With TASK, we obtain for the (110) surface of Pt3CuAl2 [P4/mmm] (8.0 Å film) a vacuum work function of 4.70 eV.
Calculations on the (100) surface of MnNiCu2 [I-4m2] (5.4 Å film) with r2SCAN+rVV10 yield a vacuum work function of 4.51 eV.
Calculations on a (001) slab of orthorhombic Au1 Ga5 Ti6 [Immm] (5.9 Å thick layer) with r2SCAN+SOC yield a vacuum work function of 4.04 eV.
With rMS-RPBEl, we obtain for a (010) film of Y2Ni2Sn (about 11 Å thick, with Au for the outermost Ni) a vacuum work function of 3.97 eV.
Calculations on a (110) film of Ti2CO (about 8 Å thick, with Mn for the outermost Ti) with DFT-HSE06 (remark: doubtful: the result may owe much to the strain of another method's geometry) yield a vacuum work function of 4.43 eV.
Calculations on the (101) surface of MgSc4Zr [P4/mmm] (12.4 Å film) with WC yield a vacuum work function of 2.65 eV.
With DFT-r2SCAN, we obtain for a (101) slab of tetragonal Fe4 Ga1 Hf5 [P4/mmm] (9.2 Å thick layer) (remark: doubtful) a vacuum work function of 3.80 eV.
Calculations on the (001) surface of In [P4132] (6.0 Å film) with r2SCAN+rVV10 yield a vacuum work function of 4.06 eV. In experiments on In (I4/mmm), the work function is 4.09 eV (polycrystal, photoelectric effect).
With rev-vdW-DF2, we obtain for the (0001) surface of MnNi3 [P63/mmc] (8.1 Å film) a vacuum work function of 5.01 eV.
Calculations on a (100) slab of monoclinic Al2 Co2 Ni3 [C2/m] (3.7 Å thick layer) with DFT-r2SCAN yield a vacuum work function of 4.25 eV.
With DFT (LDA), we obtain for a (101) slab of tetragonal Cu1 Pt4 [I4/m] (9.8 Å thick layer) a vacuum work function of 5.53 eV.
With DFT-HSE06, we obtain for an Y-for-Zr substitution (Y_Zr) in a sheet of Se4 Sn1 Zr1 (sublattice concentration 1/4) (remark: doubtful) a vacuum work function of 6.73 eV.
With DFT-r2SCAN, we obtain for a (0001) slab of rhombohedral Co2 Cu3 Ni2 [R3̄m] (14.3 Å thick layer) a vacuum work function of 4.73 eV.
With AM05, we obtain for a (010) slab of orthorhombic Hf1 In2 [Cmmm] (20.2 Å thick layer) a vacuum work function of 3.66 eV.
Calculations on a (100) slab of triclinic Ag3 Al4 Zn4 [P1̄] (9.4 Å thick layer) with r2SCAN+SOC yield a vacuum work function of 4.36 eV.
With DFT-HSE06, we obtain for a thin film exposing the (100) face of Cu1 Ir1 (~11 Å thick ({111} of the parent cubic lattice), outermost Cu replaced by Ag) a vacuum work function of 5.15 eV.
With r2SCAN+rVV10, we obtain for a (112̄0) slab of rhombohedral Co4 Rh3 [R3̄m] (6.5 Å thick layer) a vacuum work function of 4.48 eV.
Calculations on the (101) surface of Sc3PdGa2 [P4/mmm] (12.6 Å film) with MS0 yield a vacuum work function of 3.39 eV.
With v2-sregTM, we obtain for a (110) slab of monoclinic Al5 Ta1 Ti4 [P2/m] (10.3 Å thick layer) a vacuum work function of 3.86 eV.
Calculations on a (010) slab of orthorhombic Ir5 Pt1 [Cmmm] (17.3 Å thick layer) with DFT-r2SCAN yield a vacuum work function of 5.69 eV.
Calculations on a (100) slab of monoclinic Nb4 Pt1 [C2/m] (13.2 Å thick layer) with DFT-PBEsol yield a vacuum work function of 3.67 eV.
With WC, we obtain for a (101̄0) slab of hexagonal Al3 Pd2 Pt1 Zr3 [P6̄2m] (6.0 Å thick layer) a vacuum work function of 3.11 eV.
Calculations on an atomically thin sheet of monoclinic Se7 Ta1 Te1 Zr3 [Cm] (2 layers thick) with MS-B86bl yield a vacuum work function of 4.90 eV.
Calculations on a (010) slab of orthorhombic Ir1 P1 Te1 [Pmn2₁] (9.8 Å thick layer) with TM yield a vacuum work function of 4.77 eV.